| crystal | case | method | remark | result |
|---|---|---|---|---|
| trivalent Ge center back-bonded to two Ge atoms and one O atom near the Ge(001)/Al2O3 interface | 0.3 Å into the Ge from interface 2, the lower (001) face of Ge against Al2O3, total charge 0, reaction: Ge-H → H in one of that atom's back bonds | r2SCAN | one path at one site in one model; the products have a lower arrangement; not checked against measurements | reverse barrier 0.28 eV; reaction energy (final less initial state) 0.69 eV |
| Ge(111) with a single hydrogen atom chemisorbed on each first-layer germanium atom | etch step (*Ge)2Ge(OH)2 + H2O(g) + NH3(g) → (*Ge)Ge(OH)3 + *GeH + NH3(g) (H2O breaking the Ge-Ge back bond, with NH3 as the proton's relay; once the site has reacted with 1 H2O), cell area 1.25 nm² | HSE06-D3(BJ)//r²SCAN+rVV10 with a ωB97M-V cluster correction | r2SCAN+rVV10 missed its lab check on barriers; a higher saddle may lie on the way; the saddle covers only a later part of the step; the saddle covers only part of the step | reverse barrier (from the adsorbed products) 1.23 eV |
| silanol-terminated SiO2(101) in the α-cristobalite structure, αOH = 4.9 OH/nm² (single silanols only) | reaction OH* + CF3COOH → O2CCF3* + H2O (surface group's replacement), 1.63 nm² supercell | rev-vdW-DF2//r²SCAN+rVV10 | not checked against measurements; a higher saddle may lie on the way; the saddle covers only a later part of the step; the saddle covers only part of the step | reverse barrier (from the adsorbed products) 0.65 eV |
| Al2SiO5/GaN(0001) interface with a nearby oxygen vacancy | 0.8 Å into the amorphous Al2SiO5 from interface 1, the Ga face, (0001), of GaN against Al2SiO5, total charge +2, reaction: H in the O vacancy + H on a nearby anion → the vacancy + H2 | r2SCAN | one path at one site in one model; not checked against measurements | reverse barrier 0.36 eV |
| hydroxylated α-Al2O3(0001), with 15.3 bridging OH per nm² | reaction O-H* + (O)2SiH(NMe2)* → (O)3SiH* + HNMe2 (later ligand exchange; following O-H* + SiH(NMe2)3 → O-SiH(NMe2)2* + HNMe2 and then O-H* + O-SiH(NMe2)2* → (O)2SiH(NMe2)* + HNMe2; the grafted Si is bonded to two O of the surface), cell area 1.37 nm² | RPBE//r²SCAN+rVV10 | r2SCAN+rVV10 missed its lab check on barriers; a higher saddle may lie on the way; the by-product is still bonded | reverse barrier (from the adsorbed products) 0.82 eV |
| fluorinated bixbyite In2O3(111), with 10.1 F per nm² | etch step *InF3 + *O + HF(g) + HF(g) → *InF3-F + *O-H + HF(g) (HF splitting its H-F bond over InF3 and O, with a second HF as the proton's relay), at a site with one In that starts bonded to O at 2.09, O at 2.17, O at 2.29, F at 2.11, F at 2.16 and F at 2.24 Å, 1.78 nm² cell | HSE06-D3(BJ)//r²SCAN+rVV10 | not checked against measurements; a higher saddle may lie on the way; a lower path may exist; a surface atom is also pulled from its site; the saddle covers only a later part of the step; the saddle covers only part of the step; the surface has many forms, and lower ones may exist | reverse barrier (from the adsorbed products) 0.56 eV |
| V_O close to the interface in SiO2/Si(001) model 3 | 5.7 Å into the amorphous SiO2 from interface 1, total charge 0, reaction: Si-Si + a free H atom → Si• + H-Si, or a bridge of H | r2SCAN | one path at one site in one model; not checked against measurements | reverse barrier 1.76 eV |
| AlN(10-10), outermost Al atoms each bonded to one NH2, outermost N atoms each bonded to one H | reaction N-AlMe(OiPr)* + NH3 + NH3 → N-Al(NH2)(OiPr)* + CH4 + NH3 (co-reactant's ligand exchange; following N-H* + AlMe2(OiPr) → N-AlMe(OiPr)* + CH4; the grafted Al is bonded to one N and one NH2 of the surface), 0.93 nm² supercell | r²SCAN+rVV10 | this method missed its lab check on barriers; a higher saddle may lie on the way; the saddle covers only a later part of the step; the saddle covers only part of the step | reverse barrier (from the adsorbed products) 2.38 eV |